Simulation summary

Crystal & Symmetry & System & Functional & Remark & Result \\
\hline
TiRuFeGe & F-43m & (110) surface, 8.3 Å film & r2SCAN+rVV10 & doubtful: the cells may be in different spin or electronic states, so their differences needn't come from the stated change & work function 4.40 eV \\
YPtNi & P-62m & (10-10) surface, 11.7 Å slab & PBEsol & - & surface energy 1.78 J/m² \\
MgMoN2 & P6_3/mmc & - & optB88-vdW & - & calculated widest gap near the Fermi level 0.804 eV; calculated gap between filled and empty levels 0.804 eV \\
MnRhSi & Pnma & - & r2SCAN & - & density of states within about 0.4 eV of the Fermi level 0.301 states/eV per atom; spin polarisation near the Fermi level -23.11 %; largest spin moment on one atom 3.758 μB \\
HfPd2Cu & P4/mmm & (110) surface, 9.4 Å slab & PBEsol & - & work function 4.42 eV \\
KC2N5H4O6 & P1 & - & rVV10 & - & lowest optical phonon at the zone centre (negative if imaginary) 53.46 cm⁻¹ \\
LaRhNiP2 & P4/nmm & (100) surface, 8.1 Å slab & r2SCAN+rVV10 & - & density of states within about 0.2 eV of the Fermi level 0.428 states/eV per atom \\
VNbO4 & C2/c & neutral O monovacancy (3-fold site), 24 atoms/cell & HSE06 & - & calculated widest gap near the Fermi level 1.370 eV; calculated gap between filled and empty levels 1.370 eV; net spin moment of the cell 8 μB; largest spin moment on one atom 2.037 μB \\
Ruddlesden-Popper Sr3Mn2O7 & - & neutral Mn monovacancy, supercell size: 48 atoms, reference: pure elements & BEEF-vdW & not the ground state; doubtful: it includes the strain energy of another functional's geometry & formation energy 7.41 eV \\
Be8SeO7 & P3m1 & - & HSE06 & - & calculated band gap 5.77 eV \\
RbAgZnSe2 & C2/m & substitutional Ni on the Ag site, site fraction 1/6 & r2SCAN+rVV10 & - & net spin moment of the cell 1 μB; largest spin moment on one atom 0.893 μB \\
V3Se4 & C2/m & - & r2SCAN & doubtful & density of states within about 0.4 eV of the Fermi level 0.442 states/eV per atom; spin polarisation near the Fermi level 38.65 % \\